Calculated properties

[r2SCAN+rVV10] hydroxylated m-HfO2(-111) surface (OH coverage: 2.3 nm⁻² terminal, 2.3 nm⁻² bridging), band of the antisymmetric Hf-O stretch of O bonded to two Hf (mixed with the skeletal bend at Hf bonded to seven O; one mode per cell) at the reacting site after the step O-H* + Hf(OMe)4 → O-Hf(OMe)3* + MeOH, cell area 1.3 nm² (remark: the product may have lower forms): avg. bond length (stretching bonds) = 1.932 angstrom, Cartesian interatomic force constant along the bond = 20.9 eV/Å², weight of the assigned motion in the band = 58 %
[HSE06 on r2SCAN geometries] non-crystalline InGaZnO4, Ga atom (bonded to 4 O; 3.75 Å from the defect) at interstitial H (charge +1; as a hydroxyl; nearest metals Zn at 2.4 Å, In at 2.7 Å, In at 2.9 Å, Zn at 2.9 Å and In at 2.9 Å) (remark: such values missed their lab check; a learned potential made the glass; includes a lasting rearrangement of the glass; the sign means little, as η is near 1): nuclear quadrupole coupling constant C_Q of ⁷¹Ga = 12.1 MHz
[r²SCAN] β-Si3N4 [P63/m], Bi on Si's site, net spin 0 μB at charge -1 and 1 μB at charge -2 (remark: it has rearranged away from the named sites; such energies were too low in their lab check): vertical photoionization energy for electron emission from charge state -2 = 1.82 eV, vertical luminescence energy for valence-band hole capture, initial defect charge -2 = 3.17 eV
[PBEsol + SOC + Landauer transport] fcc Ir(111) / 4 atomic planes of fcc Al(111) / fcc Ir(111) junction, listed from the bottom up, strained by up to 2.5%, close-packed rows parallel, the two leads twinned (remark: the same calculation in r2SCAN missed its lab check on sharp joins of pure metals; an idealized interface; a layer is distorted or partly rebuilt): RA product = 1.72 fΩ m², average electron reflection coefficient = 75.3 %, specific Landauer conductance (per unit area) = 0.4392 ×10¹⁵ S/m²
[optB88-vdW//rev-vdW-DF2] ethylbenzene/Ru(0001) adlayer system, 1.59 nm² cell, PhEt: ethylbenzene (remark: not checked against measurements; a forced packing, past saturation): average adsorption energy per adsorbate at a coverage of 3.1 nm⁻² (negative if bound) = -0.94 eV
[r²SCAN] 4H-SiC [P6_3mc], Pt_i defect, spin state with total moment 0 μB for defect charge +2 and 1 μB for defect charge +1 (remark: other motions may carry the capture; such barriers missed their lab check, and real ones can be far lower): Marcus activation energy for electron capture by the defect in charge state +2 = 1.51 eV
[r2SCAN+rVV10] amorphous SiO2, reaction Si-O + HCl → Si-Cl + H-O of one molecule with one Si-O bond, at one 1.62 Å bond picked as typical, with the attacked Si bonded to 4 O, and the leaving O to 2 Si at an angle of 140° to the bond (remark: this method missed its lab check on reaction energies; a learned potential made the glass; the attacked bond doesn't fully break): Δ_rG at 25 °C and gas partial pressures of 1 bar each = 1.74 eV, Δ_rG at 400 °C and gas partial pressures of 1 bar each = 2.31 eV, Δ_rG at 900 °C and gas partial pressures of 1 bar each = 3.05 eV
[r²SCAN] added Ru atom in a-Ru37Ta37N26, initially placed in the largest voids and relaxed, averaged over sites (remark: not checked against measurements; a learned potential made the glass): solution energy with bulk ruthenium as the reference state = 1.14 eV
[scalar-relativistic r2SCAN] neutral F atom interacting with a neutral Ge atom in vacuum, lowest state identified, negative values mean the germanium end is negative: dipole at 0.15 Å internuclear separation = 1.65 D, dipole at 0.2 Å internuclear separation = -5.03 D, dipole at 0.25 Å internuclear separation = -4.26 D, dipole at 0.3 Å internuclear separation = -1.68 D, dipole at 0.35 Å internuclear separation = -0.67 D, dipole at 0.4 Å internuclear separation = 0.39 D
[r2SCAN on r2SCAN+rVV10 geometries] bare Co(0001), Cl atom (bonded to Si, and to Co of the surface) of intact adsorbed SiMe3Cl, coverage 1.19 per nm² (remark: at best metastable, as a reacted form is lower): ground-state q_Bader(Cl) = -0.76 e, Bader charge of Cl with the core hole (hole charge included) = -0.12 e, Bader electron gain ΔN of the adsorbate in response to core ionization (overestimates the transferred charge) = 0.32
[rev-vdW-DF2] *N2H4 + *O → *NH2NH + *OH on Mo(321) (remark: this method missed its lab check; the barrier may be too low, as DFT didn't follow the whole path): activation energy relative to the separately adsorbed reactants = 0.42 eV
[PBEsol on HSE06 geometries] diamond cubic Si, C_Si–Sb_Si complex, charge 0, spin 1/2, about C3v symmetry, nucleus: Si with 4 Si at 2.35 to 2.37 Å, 3.49 Å from the atom with the most spin, mean of 3 alike (remark: the isotropic part lacks core polarization): A_iso(²⁹Si) = -10.1 MHz, ²⁹Si dipolar hyperfine coupling T (A∥ = a_iso + 2T) = -0.69 MHz
[r²SCAN] wurtzite ZnO containing 50 at.% magnesium relative to total cations, relaxed lattice parameters and positions (zero stress), one Zn24Mg24O48 SQS, no configurational averaging (remark: not checked against measurements): thickness-extensional coupling factor squared, k_t² = 14.7 %
[rev-vdW-DF2//r2SCAN+rVV10] AlN(10-10) passivated with NH2 on Al and H on N, one on each top-layer atom, reaction N-H* + TiCl4 → N-TiCl3* + HCl (first ligand exchange), 0.93 nm² surface cell (remark: not checked against measurements): ΔE_ads before reaction (negative if bound) = -1.34 eV
[optB88-vdW//rev-vdW-DF2] (010)-oriented ScSi surface [Cmcm], outer planes as cut: Sc/Sc/Si/Si at depths of 0.0/2.2/2.8/4.4 Å, axes: 4.0 × 9.9 × 3.7 Å (remark: not checked against measurements): surface energy σ (at mid-range chemical potentials) = 2.83 J/m^2
[r2SCAN+rVV10] pseudomorphic molybdenum on palladium (111), 2-layer film (remark: the slab's magnetism may be an artefact): surface work function = 5.08 eV, d_min between first-ML atoms and substrate Pd = 2.71 angstrom, atoms-in-molecules (AIM) charge per atom of the first layer = 0.32 e, size of the outermost atomic layer's Hirshfeld spin moment, per atom = 0.00 Bohr magnetons, surface d-band center vs. E_F, top layer = 0.00 eV
[LAK] Sr2GeN2 [Cmce], r2SCAN structure, axes a < b < c (remark: its Fermi surface is small, so slight doping could change this greatly): ballistic conductance per unit area across the (001) plane = 0.0187 ×10¹⁵ S/m², ballistic conductance per unit area across the (100) plane = 0.0360 ×10¹⁵ S/m², ballistic conductance per unit area across the (010) plane = 0.00861 ×10¹⁵ S/m², ballistic conductance per unit area across the (110) plane = 0.0328 ×10¹⁵ S/m², ballistic conductance per unit area across the (101) plane = 0.0340 ×10¹⁵ S/m², ballistic conductance per unit area across the (011) plane = 0.0149 ×10¹⁵ S/m²
[optB88-vdW//rev-vdW-DF2] surface reaction SiF2I2(ads) → SiF2I(ads) + I(ads) on C49-TiSi2(021) with Si termination (lattice parameters a < c < b) (remark: the same calculation in rev-vdW-DF2 missed its lab check): intrinsic activation energy of the surface step, from the adsorbed reactant = 0.16 eV, apparent activation barrier, referenced to the gas-phase reactant = -0.39 eV
[HSE06-D3(BJ)//r2SCAN+rVV10] amorphous TiO2 with 4.1×10¹⁴ OH/cm², reaction [C4H9S]* + Ru(EtCp)2 → EtCp* + [C4H9S]Ru(EtCp) (Ru(EtCp)2 = bis(ethylcyclopentadienyl)ruthenium) at a full inhibitor layer of butanethiol (bound by BuSH + OH* → C4H9S* + H2O; 2.7 per nm²), 1.46 nm² supercell (remark: not checked against measurements; one patch of a glass that a learned potential made; the separated products may be too high): ΔE_rxn (separated reactants → separated products) = 1.82 eV
[r2SCAN+rVV10 + harmonic transition-state theory on rescaled r2SCAN geometries and vibrations] Ta [Im-3m], migration of the F interstitial, at 1 bar F2, assuming a dilute solution and no compound formation (remark: not checked against measurements; beyond the dilute limit, so only a formal value): base-10 logarithm of the permeability in atoms per meter per second at 100 °C = 36.9, base-10 logarithm of the permeability in atoms per meter per second at 400 °C = 28.5, base-10 logarithm of the permeability in atoms per meter per second at 800 °C = 24.6
[transition-state theory on rev-vdW-DF2//r2SCAN+rVV10] amorphous Al2O3 with 7.2×10¹⁴ OH/cm², reaction [C4H10O3Si]H* + MoCl5 → [C4H10O3Si]MoCl4* + HCl at a full inhibitor layer of butyltrihydroxysilane (bound by Si(nBu)(OH)3 + OH* → SiC4H11O3* + H2O; 3.6 per nm²), less one molecule per cell,, in-plane cell area 1.11 nm², pressure of the gas 10 Pa (remark: not checked against measurements; one patch of a glass that a learned potential made; the reference layer relaxed to a lower form; the slab has a lower form; with estimated vibrations): log10(r_net / s⁻¹) per site at 250 °C, competing reactions neglected = 2.2, log10(r_net / s⁻¹) per site at 400 °C, competing reactions neglected = 1.7, log10(r_net / s⁻¹) per site at 550 °C, competing reactions neglected = 1.4
[GGA-PBEsol] perovskite-type SrTiO3 in which barium replaces 3 of the strontium atoms in 4 formula units, lowest in energy of the configurations tested, no applied stress, space group Pm (remark: not checked against measurements; a lower form of the perovskite cell exists): ω_min of the optical phonons at Γ (20-atom cell, nonanalytic term excluded) = 93 1/cm, frequency of the highest zone-center optical mode (20 atoms per cell, no LO/TO splitting) = 782 1/cm
[HSE06 on r2SCAN geometries] non-crystalline Ga2O3, O atom (bonded to 3 Ga; 2.30 Å from the defect) at an O vacancy (charge 0; the missing O was bonded to 4 Ga; nearest metals Ga at 1.5 Å, Ga at 1.8 Å, Ga at 2.3 Å, Ga at 2.3 Å and Ga at 3.4 Å) (remark: such values missed their lab check; a learned potential made the glass; the sign means little, as η is near 1): ¹⁷O quadrupole coupling constant (C_Q) = 5.52 MHz
[binary-encounter-Bethe (BEB) theory on Hartree-Fock orbitals with an ωB97M-V threshold] gaseous InF2(OH), name: difluoro(hydroxo)indium (remark: not checked against measurements): total electron-impact ionization cross section at 200 eV = 6.56 Å², total electron-impact ionization cross section at 500 eV = 4.41 Å², total electron-impact ionization cross section at 1000 eV = 2.83 Å²
[optB88-vdW//rev-vdW-DF2] adsorbed acacH on Cu(111), Hacac: acetylacetone (enol) (remark: the same calculation in rev-vdW-DF2 missed its lab check on binding energies): Gibbs free energy change on adsorption (harmonic) at 200 °C and 10 Pa = 0.50 eV, Gibbs free energy change on adsorption (harmonic) at 300 °C and 10 Pa = 0.74 eV, Gibbs free energy change on adsorption (harmonic) at 400 °C and 10 Pa = 0.98 eV
[HSE] H_i in a-Ga-Zn-O (Ga:Zn = 5:1), mean of the values at the individual sites (remark: a learned potential made the glass; not checked against measurements; the RPA puts such levels lower in energy): depth of the (+1/-1) level below the conduction band edge with only the hydride included in charge state -1 = -0.27 eV
[ωB97M-V/SMD//B3LYP-D4] first transition state in the aqueous oxidation of the Ge-Si bond of GeH-Si at a corner of a ten-atom cage cut from silicon and capped with H, as on a (111) face, with Si elsewhere (a cluster model of SiGe) by peracetic acid, 3 further explicit waters, etchant at 1 mol/L, multistep oxidation; at this point: Si-O forms and 2 H transfers: Ge–Si(leaving group) Wiberg bond index = 0.94, charge of the central Ge in Knizia's intrinsic atomic orbital scheme = -0.12 e, net atomic charge of the leaving Si from IAO population analysis = 0.45 e
[scalar-relativistic r2SCAN] neutral Ga atom interacting with a neutral Kr atom in vacuum, for the lowest-energy unrestricted determinant found: 2M_S at R = 3.25 Å = 1
[r2SCAN+rVV10//rev-vdW-DF2] B13N2 [R-3m] (remark: not checked against measurements; has imaginary modes): formation energy per atom (from α-boron and N₂ gas) = -0.24 eV/atom
[scalar-relativistic r2SCAN] neutral Al atom interacting with a neutral S atom in vacuum, lowest state identified, negative values mean the sulfur end is negative: dipole at 0.9 Å internuclear separation = 0.38 D, dipole at 1 Å internuclear separation = 0.32 D, dipole at 1.1 Å internuclear separation = -0.04 D, dipole at 1.2 Å internuclear separation = -0.62 D, dipole at 1.3 Å internuclear separation = -1.25 D, dipole at 1.4 Å internuclear separation = -1.79 D
[r2SCAN + one-dimensional multiphonon theory with HSE06 coupling] zinc blende SiGe, Ta_Si defect, atomically ordered alloy, net magnetization 1 μB/cell (q = 0), 2 μB/cell (q = -1) (remark: other routes probably dominate; such values missed their lab check badly, and real capture can be far faster): direct multiphonon electron capture cross-section at room temperature, charge state 0 = 2.3e-24 cm²
[r2SCAN+rVV10] dicobalt hexacarbonyl tert-butylacetylene adsorbed on a free monolayer of WSe2, coverage 0.66 × 10¹⁴ cm⁻², molecular state: E_def,surf = 0.00 eV, adsorbate contribution to the deformation energy = 0.01 eV, interaction energy of the deformed adsorbate and surface = -0.78 eV, dispersion component of the adsorption energy from the nonlocal correlation functional = -0.67 eV